{"formula": "additional I adatom on Co/Si-terminated CoSi(100) already covered with 5.1 I per nm²", "case": "supercell area of 1.17 nm²", "xc": "rev-vdW-DF2", "remark": "this method missed its lab check on clean surfaces; the layer rearranges into a higher form than its reference, and a lower one may exist; the search may have missed a lower arrangement of the layer", "surface binding energy of the adsorbate, Eb (negative if bound) [eV]": -1.42, "shift in adsorption energy vs. the clean surface (positive if weaker) [eV]": 1.29}
{"formula": "NH3* on CH2CHCHCH2-precovered Mo(110), 1.8 CH2CHCHCH2 nm⁻²", "case": "supercell area of 1.12 nm²", "xc": "optB88-vdW//rev-vdW-DF2", "remark": "the same calculation in rev-vdW-DF2 missed its lab check on clean surfaces; the layer has a lower arrangement that the search missed", "surface binding energy of the adsorbate, Eb (negative if bound) [eV]": -0.95, "shift in adsorption energy vs. the clean surface (positive if weaker) [eV]": 0.16}